Computed values

tetragonal CoMgLa2Ca (#123) by r2SCAN meta-GGA -> interband ε2 (0.5 eV) 64, interband ε2 (0.75 eV) 43, interband ε2 (1 eV) 34, interband ε2 (1.25 eV) 28, interband ε2 (1.5 eV) 22, interband ε2 (2 eV) 13
orthorhombic WZrSi (#62) by r2SCAN meta-GGA -> interband ε2 (0.5 eV) 69, interband ε2 (0.75 eV) 42, interband ε2 (1 eV) 31, interband ε2 (1.25 eV) 28, interband ε2 (1.5 eV) 22, interband ε2 (2 eV) 21
orthorhombic Zn5Ni5Ca2 (#47) by r2SCAN meta-GGA -> interband ε2 (3 eV) 11, interband ε2 (5 eV) 4.5
Nb6RuIr (Pm-3) by r2SCAN meta-GGA -> interband ε2 (0.5 eV) 51, interband ε2 (0.75 eV) 76, interband ε2 (1 eV) 71, interband ε2 (1.25 eV) 49, interband ε2 (1.5 eV) 46, interband ε2 (2 eV) 37
BaPdZn (P-6m2) by r2SCAN meta-GGA -> interband ε2 (0.5 eV) 33, interband ε2 (0.75 eV) 32, interband ε2 (1 eV) 22, interband ε2 (1.25 eV) 20, interband ε2 (1.5 eV) 18, interband ε2 (2 eV) 14
Mn3Al (Pmmm) by r2SCAN meta-GGA -> interband ε2 (3 eV) 16, interband ε2 (5 eV) 7.3
Sr2Rh5InB2 (P4/mbm) by r2SCAN meta-GGA -> interband ε2 (3 eV) 10, interband ε2 (5 eV) 7.2
Sc4Ru2Sn5 (P2/m) by r2SCAN meta-GGA -> interband ε2 (3 eV) 19, interband ε2 (5 eV) 8.2